First-principles data

TiTaCo3Cu in R3m, neutral Ti-on-Ta antisite, 24-atom cell / optPBE-vdW / N(E) within ~0.4 eV of E_F 1.372 states/eV per atom
monoclinic SiGe8C in Cm / GGA-PBEsol / N(E) within ~0.4 eV of E_F 0.095 states/eV per atom
monoclinic Ti3NiAg2Al15 in Cm / GGA-PBEsol / N(E) within ~0.4 eV of E_F 0.496 states/eV per atom / mixing energy relative to TiNiAl5 and TiAgAl5 in the R3m structure 10.54 meV per atom
orthorhombic Ti5Ni3Pd3Al in Imm2 / GGA-PBEsol / N(E) within ~0.4 eV of E_F 1.091 states/eV per atom / mixing energy relative to Ti5Ni6Al and Ti5Pd6Al in the Immm structure 36.26 meV per atom
HfCuZn in P-6m2, neutral Cu-on-Hf antisite, 36-atom cell / r²SCAN / N(E) within ~0.4 eV of E_F 0.643 states/eV per atom
trigonal Ti3Mn8Ga in P3m1, substitutional Sc impurity at the Ti site (next to 1 Ga, 12 Mn and 3 Ti), site fraction 1/9 / r²SCAN / N(E) within ~0.4 eV of E_F 1.048 states/eV per atom
Sc2Cu2Si3 in P21/m, neutral Cu-on-Sc antisite (9-fold site), 28-atom cell / GGA-PBEsol / N(E) within ~0.4 eV of E_F 0.267 states/eV per atom
hexagonal V5P3 in P63/mcm, neutral C at an interstitial site, periodic cell with 32 atoms / r²SCAN / N(E) within ~0.4 eV of E_F 0.810 states/eV per atom
rhombohedral PbRu2ZrO6 in R3, substitutional Ga impurity at the Pb site, site fraction 1/4 / HSE06 / N(E) within ~0.4 eV of E_F 0.049 states/eV per atom / spin polarization near the Fermi level -98.64 % / net spin magnetic moment per cell 7 μB / maximum site-projected spin moment 0.727 μB
tetragonal Ti2Ir2NiCuGa2 in P-4m2 / r²SCAN / N(E) within ~0.4 eV of E_F 0.685 states/eV per atom
WMoSi2 in P4mm, Ta substituting for Mo, 1 in 8 / r²SCAN / N(E) within ~0.4 eV of E_F 0.300 states/eV per atom
trigonal Hf2TiS2Se4 in P-3m1, substitutional Nb impurity at the Hf site, site fraction 1/8 / LDA / N(E) within ~0.4 eV of E_F 0.371 states/eV per atom
trigonal MgLa3Al2 in P-3m1, substitutional Sr impurity at the La site (next to 4 Al and 4 Mg), site fraction 1/18 / HSE06 / N(E) within ~0.4 eV of E_F 0.557 states/eV per atom
trigonal CaLaAl2Si2 in P-3m1, neutral native Ca interstitial, periodic cell with 24 atoms / vdW-DF-cx / N(E) within ~0.4 eV of E_F 0.401 states/eV per atom
4H(b)-tantalum diselenide, substitutional Si impurity at the Se site (site 1 of 2), site fraction 1/24 / HSE12s / N(E) within ~0.4 eV of E_F 0.445 states/eV per atom
monoclinic Sn2Si6C2Ge5P in Cm, long dopant–dopant distance / mBEEF / N(E) within ~0.4 eV of E_F 0.149 states/eV per atom
tetragonal Pd15AuIn4 in P4/mmm, neutral Pd vacancy (site 5 of 6), periodic cell with 40 atoms / r²SCAN / N(E) within ~0.4 eV of E_F 0.740 states/eV per atom
monoclinic tricopper silicide (Cu3Si) in C2/m, substitutional In impurity at the Si site, site fraction 1/8 / r²SCAN / N(E) within ~0.4 eV of E_F 0.280 states/eV per atom
PtAgBi6 in R-3, Au substituting for Ag, 1 in 4 / r2SCAN+SOC (remark: doubtful) / N(E) within ~0.4 eV of E_F 0.508 states/eV per atom
tetragonal CrGeO4 in I41md, neutral Ge-on-Cr antisite defect, periodic cell with 36 atoms / r²SCAN / N(E) within ~0.4 eV of E_F 0.146 states/eV per atom / spin polarization near the Fermi level 98.81 % / net spin magnetic moment per cell 10 μB / maximum site-projected spin moment 1.912 μB
Ta9ZnPd26 in I4/mmm / HSE06 / N(E) within ~0.4 eV of E_F 0.278 states/eV per atom
Rb2TcF6 in P-3m1 / OFR2 (remark: doubtful: the average over energy may be far from the value at the Fermi level itself, and can even change the other way) / N(E) within ~0.4 eV of E_F 0.928 states/eV per atom
rhombohedral Ta5W3 in R32 / HSE06 / N(E) within ~0.4 eV of E_F 0.704 states/eV per atom
orthorhombic TiIrGe in Pnma, neutral Ir vacancy, periodic cell with 24 atoms / HSE06 / N(E) within ~0.4 eV of E_F 0.442 states/eV per atom
monoclinic Cu2SnTe3 in Cm, substitutional Re impurity at the Sn site, site fraction 1/5 / HSE06 / N(E) within ~0.4 eV of E_F 0.112 states/eV per atom
beta-Ti3Au in Pm-3n, substitutional Cd impurity at the Au site, site fraction 1/16 / vdW-DF2 / N(E) within ~0.4 eV of E_F 1.302 states/eV per atom
Y8O5N in C222 / TM / N(E) within ~0.4 eV of E_F 0.569 states/eV per atom
hexagonal MgSc5 in P-6m2, substitutional Lu impurity at the Sc site (site 1 of 3), site fraction 1/20 / BEEF-vdW / N(E) within ~0.4 eV of E_F 1.695 states/eV per atom
triclinic In3Te2S2 in P-1 / GGA-PBEsol / N(E) within ~0.4 eV of E_F 0.258 states/eV per atom
HfZrBi in I4mm, neutral Zr vacancy, 27-atom cell / r2SCAN+SOC / N(E) within ~0.4 eV of E_F 0.630 states/eV per atom
monoclinic Y2GaGe2 in C2/m / WC / N(E) within ~0.4 eV of E_F 0.481 states/eV per atom
CsCl-type ruthenium aluminide, substitutional Mg impurity at the Al site, site fraction 1/16 / r²SCAN / N(E) within ~0.4 eV of E_F 0.777 states/eV per atom